Calculated properties

SnSe (dopant: Na, doping density: 10^15.4/cm³, growth: 450 °C at anion share 0.9) was studied in VASP (PBEsol with hybrid band edges) (remark: in holes, at the solubility limit), where its log10 of the doping limit per cm³ equals 19.88.

aluminum-doped 4H-SiC with a doping concentration of 10^20.2 cm⁻³, annealed at 1200 °C after growth at 2200 °C, an anion share of 1 and a hydrogen pressure of 10^−1 bar was studied in our DFT code (r2SCAN) (remark: hydrogen from H2 or its compound with the anion, whichever gives it the lower chemical potential; in holes, at the solubility limit), where its log10 of the doping limit per cm³ equals 20.65.

Within our DFT code (r2SCAN), Ge, doped with 10^19.8 cm⁻³ Ga, grown at 900 °C (remark: in holes, at the solubility limit) is found to have a log10 of the doping limit per cm³ of 20.94.